First-principles data

PBEsol gives ZnAlAsS [R3m] (+2% biaxial strain in the (10-10) plane) a lowest zone-center optical phonon frequency (negative if imaginary) of 70.84 1/cm.
BEEF-vdW predicts that Pd4Cu [Fmmm] has a DOS within ~0.4 eV of EF of 1.527 states/eV per atom.
r2SCAN gives Sr2Si2AsP3 [C2] a hole effective mass mh* harmonically averaged over directions of 0.395 m₀, a maximum zone-centre phonon frequency ω_max of the modelled cell of 482.4 1/cm and a mixing energy relative to SrSiAs2 and SrSiP2 in the I-42d structure of 1.623 meV per atom.
PBEsol predicts that Ga4AsSb3 [Pmm2] (remark: without LO-TO splitting) has a highest-frequency Γ mode without LO–TO splitting of 240 1/cm.
HSE06 predicts that Y5InN6 [P2/m] (remark: without LO-TO splitting) has a highest-frequency Γ mode without LO–TO splitting of 592 1/cm.
r2SCAN+rVV10 gives 2H-WTe2 [P6_3/mmc] an average nearest-neighbor distance ⟨dNN⟩ of 2.726 angstrom, a lattice parameter along the a axis of 3.545 angstrom and an avg. NN distance at the Te site (3 neighbors) of 2.726 angstrom.
PBEsol predicts that B4CO4 [I-4] has a hole effective mass mh* harmonically averaged over directions of 1.737 m₀, an arithmetic mean of the Voigt and Reuss shear moduli of 222.0 GPa, a VRH-averaged elastic modulus E of 517.6 GPa, an elastic constant C11 of 493.2 GPa and an elastic constant C12 of 159.1 GPa.
HSE06 predicts that BaSrAg4 [Immm] has a calculated band gap of 0.00 eV.
HSE06 gives Cs2Na2HfTe4 [C222] a calculated band gap of 2.90 eV.
PBEsol predicts that Sc3Al2GaN6 [P3m1] has an elastic constant C13 of 128.4 GPa, an elastic constant C33 of 179.2 GPa, an elastic constant C44 of 65.94 GPa, a VRH Poisson's ratio of 0.332, a longitudinal sound speed in the polycrystalline material of 7.950 km s⁻¹ and a shear sound speed (polycrystalline) of 3.985 km s⁻¹.
BEEF-vdW gives Sr2AuO2Br [R-3m] a volume of 24.4 Å^3/atom.
r2SCAN gives WTa2Pt [P4/mmm] (on the lattice of WMo2Pt) a DOS within ~0.2 eV of EF of 1.039 states/eV per atom.